Computed values

TaPt (P4/mmm); PBEsol; directionally averaged resistivity–mean free path product 8.449 10⁻¹⁶ Ω m²; in-plane ρλ product 8.076 10⁻¹⁶ Ω m²; ρ_0 × λ (∥ c) 9.310 10⁻¹⁶ Ω m²; Poisson's ratio (Voigt–Reuss–Hill average) 0.294; polycrystalline longitudinal sound velocity 4.760 km s⁻¹; transverse acoustic velocity v_T in polycrystalline form 2.571 km s⁻¹
MgCuAl (I4mm); PBEsol; directionally averaged resistivity–mean free path product 9.138 10⁻¹⁶ Ω m²; in-plane ρλ product 9.510 10⁻¹⁶ Ω m²; ρ_0 × λ (∥ c) 8.476 10⁻¹⁶ Ω m²; Poisson's ratio (Voigt–Reuss–Hill average) 0.325; polycrystalline longitudinal sound velocity 5.363 km s⁻¹; transverse acoustic velocity v_T in polycrystalline form 2.730 km s⁻¹
AlZnZr2 (P4/mmm, No. 123); PBEsol; directionally averaged resistivity–mean free path product 10.81 10⁻¹⁶ Ω m²; in-plane ρλ product 8.591 10⁻¹⁶ Ω m²; ρ_0 × λ (∥ c) 22.31 10⁻¹⁶ Ω m²; Poisson's ratio (Voigt–Reuss–Hill average) 0.318; polycrystalline longitudinal sound velocity 5.242 km s⁻¹; transverse acoustic velocity v_T in polycrystalline form 2.708 km s⁻¹
SnZr2Zn (I4/mmm, No. 139); PBEsol; directionally averaged resistivity–mean free path product 12.93 10⁻¹⁶ Ω m²; in-plane ρλ product 10.54 10⁻¹⁶ Ω m²; ρ_0 × λ (∥ c) 23.73 10⁻¹⁶ Ω m²; Poisson's ratio (Voigt–Reuss–Hill average) 0.301; polycrystalline longitudinal sound velocity 4.812 km s⁻¹; transverse acoustic velocity v_T in polycrystalline form 2.568 km s⁻¹
TiScY (I4mm, No. 107); PBEsol; directionally averaged resistivity–mean free path product 11.04 10⁻¹⁶ Ω m²; in-plane ρλ product 8.960 10⁻¹⁶ Ω m²; ρ_0 × λ (∥ c) 20.58 10⁻¹⁶ Ω m²; Poisson's ratio (Voigt–Reuss–Hill average) 0.287; polycrystalline longitudinal sound velocity 4.697 km s⁻¹; transverse acoustic velocity v_T in polycrystalline form 2.566 km s⁻¹
Co2LaGe2 (I4/mmm, No. 139), at the lattice parameters of LaAu2Ge2; PBEsol; directionally averaged resistivity–mean free path product 14.67 10⁻¹⁶ Ω m²; in-plane ρλ product 15.66 10⁻¹⁶ Ω m²; ρ_0 × λ (∥ c) 13.03 10⁻¹⁶ Ω m²
Pd2TiSb (P4/mmm, No. 123); PBEsol; directionally averaged resistivity–mean free path product 15.89 10⁻¹⁶ Ω m²; in-plane ρλ product 17.39 10⁻¹⁶ Ω m²; ρ_0 × λ (∥ c) 13.55 10⁻¹⁶ Ω m²; Poisson's ratio (Voigt–Reuss–Hill average) 0.350; polycrystalline longitudinal sound velocity 4.913 km s⁻¹; transverse acoustic velocity v_T in polycrystalline form 2.358 km s⁻¹
SnPtRh2 (P4/mmm, No. 123); PBEsol; directionally averaged resistivity–mean free path product 9.111 10⁻¹⁶ Ω m²; in-plane ρλ product 9.782 10⁻¹⁶ Ω m²; ρ_0 × λ (∥ c) 8.011 10⁻¹⁶ Ω m²; Poisson's ratio (Voigt–Reuss–Hill average) 0.312; polycrystalline longitudinal sound velocity 5.087 km s⁻¹; transverse acoustic velocity v_T in polycrystalline form 2.660 km s⁻¹